DFT results

According to PET-OMAD-S (machine-learned potential), TaNb4Ge3 (space group I4/mcm) has a lowest ω<sub>opt</sub>(Γ) (< 0 if imaginary) of 84.32 1/cm. At the MEAM (force field) level, Pd3Ni4 (space group R3m) shows a lowest ω<sub>opt</sub>(Γ) (< 0 if imaginary) of 50.52 1/cm. According to DFT (PBEsol), Sc<sub>3</sub>NiAl<sub>3</sub>Si<sub>2</sub> (space group P-62m) has a lowest ω<sub>opt</sub>(Γ) (< 0 if imaginary) of 171.1 1/cm. At the DFT (PBEsol) level, LaCu<sub>2</sub>P<sub>2</sub> (space group P-3m1) shows a lowest ω<sub>opt</sub>(Γ) (< 0 if imaginary) of 87.85 1/cm.